Crystal & Space group & Case & Method & Remark & Result & measured \\
\hline
rhombohedral BaTiP₂ & #166 & - & PBEsol & - & electronic DOS in a window of about ±0.2 eV centered on the Fermi energy 0.284 states/eV per atom; average band velocity magnitude at E_F 5.030 10⁵ m/s; Voigt–Reuss–Hill shear modulus 40.16 GPa; aggregate Young's modulus Y (VRH) 102.5 GPa; elastic stiffness coefficient c11 118.3 GPa; elastic stiffness coefficient c12 37.54 GPa & - \\
cubic Mg₂YAg & #216 & - & r2SCAN & - & electronic DOS in a window of about ±0.2 eV centered on the Fermi energy 0.531 states/eV per atom; average band velocity magnitude at E_F 4.684 10⁵ m/s; Voigt–Reuss–Hill shear modulus 26.19 GPa; aggregate Young's modulus Y (VRH) 67.87 GPa; elastic stiffness coefficient c11 74.76 GPa; elastic stiffness coefficient c12 45.70 GPa & - \\
tetragonal TaPtRhZn & #119 & - & r2SCAN & - & electronic DOS in a window of about ±0.2 eV centered on the Fermi energy 0.287 states/eV per atom; average band velocity magnitude at E_F 3.138 10⁵ m/s; ω_p ∥ c 3.481 eV; c-axis resistivity–mean free path product 21.31 10⁻¹⁶ Ω m² & - \\
Hf2IrPd & Fm-3m & on the lattice of Hf2MnPd & r2SCAN & - & electronic DOS in a window of about ±0.2 eV centered on the Fermi energy 0.698 states/eV per atom; average band velocity magnitude at E_F 5.265 10⁵ m/s & - \\
cubic PtRuAl₂ & #225 & - & LDA & - & electronic DOS in a window of about ±0.2 eV centered on the Fermi energy 0.290 states/eV per atom; average band velocity magnitude at E_F 4.813 10⁵ m/s & - \\
Heusler MnCo₂Si & #225 & (110) in-plane biaxial strain of +3% & PBEsol & - & electronic DOS in a window of about ±0.2 eV centered on the Fermi energy 0.318 states/eV per atom; average band velocity magnitude at E_F 4.943 10⁵ m/s; spin polarization near E_F 98.09 %; max. atomic spin moment m_s 2.955 μB; elastic strain energy 25.49 meV per atom; average in-plane normal stress (+ tensile, − compressive) 11.85 GPa & unstrained MnCo2Si (L21, Fm-3m): ordered moment 3.6 μB (for Mn) \\
rhombohedral Pb₅SiC₂ & #160 & - & PBEsol & - & electronic DOS in a window of about ±0.2 eV centered on the Fermi energy 0.283 states/eV per atom & - \\
LaGd2In3 & P4/mmm & - & PBEsol & - & electronic DOS in a window of about ±0.2 eV centered on the Fermi energy 0.766 states/eV per atom; spin polarization near E_F 2.62 %; Voigt–Reuss–Hill shear modulus 28.82 GPa; aggregate Young's modulus Y (VRH) 73.75 GPa; elastic stiffness coefficient c11 66.65 GPa; elastic stiffness coefficient c12 41.95 GPa & - \\
Y2ZnPt3 & R-3m & on the lattice of Y2ZnNi3 & HISS & - & electronic DOS in a window of about ±0.2 eV centered on the Fermi energy 0.319 states/eV per atom & - \\
rhombohedral CaCu₄P₂ & #166 & - & r2SCAN & - & electronic DOS in a window of about ±0.2 eV centered on the Fermi energy 0.186 states/eV per atom & - \\
tetragonal MgInCu & #129 & - & SCAN+rVV10 & doubtful & electronic DOS in a window of about ±0.2 eV centered on the Fermi energy 0.310 states/eV per atom & - \\
tetragonal TaTi₂Ru & #123 & - & r²SCAN+rVV10 & - & electronic DOS in a window of about ±0.2 eV centered on the Fermi energy 0.860 states/eV per atom; average band velocity magnitude at E_F 3.915 10⁵ m/s & - \\